{"formula": "V2Fe4Ni3Pt3", "sg": "I4/mmm", "xc": "optPBE-vdW", "remark": "doubtful: it includes the strain energy of another functional's geometry", "enthalpy of mixing ΔH_mix from the P4/mmm end members VFe2Pt3 and VFe2Ni3 [meV atom⁻¹]": -17.96}